DFT results

interstitial C at the asymmetric 52.2° grain boundary (3 -4 0)/(2 -11 10) (Σ75) in CsCl-type RuAl, site ranked 1 of 125 from the most stable by a learned potential, 0.75 solute atoms per nm² by r2SCAN meta-GGA → shortest C-Ru distance 2.02 Å, Voronoi volume of the C solute 10.0 Å³
C at the Σ7 [0001] symmetric tilt grain boundary with (21-30) boundary plane in hcp Ru, interstitial, 3.28 solute atoms per nm² by r2SCAN meta-GGA → shortest C-Ru distance 1.96 Å, Bader charge of the C solute -0.87 e, expansion normal to the boundary, relative to the clean one 0.15 Å